Computed values

Crystal	Symmetry	Method	Calculated band-gap energy [eV]
NbO2Br	#129	hybrid DFT (HSE06)	2.5
Ca2TiO4	#61	DFT (r2SCAN)	2.8
TaPt2	#71	r2SCAN+rVV10	0.0
CdGeP2S6	#146	r2SCAN+D4	2.3
(HF)2(ClF3)	#8	hybrid DFT (HSE06)	5.0
AuHgP	#216	hybrid DFT (HSE06)	0.0
ferroelectric RbH2PO4	#43	DFT (r2SCAN)	6.0
Zr2N2Se	#194	hybrid DFT (HSE06)	1.1